- Cu3Au-type Pt3In: DFT-LDA (remark: without LO-TO splitting) maximum zone-center phonon frequency (no LO-TO splitting) 195 1/cm
- GeSb2Se4 [R-3m], -0.75% [0001] uniaxial strain: rVV10 (remark: without LO-TO splitting) maximum zone-center phonon frequency (no LO-TO splitting) 192 1/cm
- AgZrRuRh [F-43m]: GGA-PBEsol (remark: without LO-TO splitting) maximum zone-center phonon frequency (no LO-TO splitting) 179 1/cm
- V2GaC [P63/mmc], -1.5% biaxial strain in the (0001) plane: SevenNet-0 (machine-learned potential) (remark: without LO-TO splitting) maximum zone-center phonon frequency (no LO-TO splitting) 523 1/cm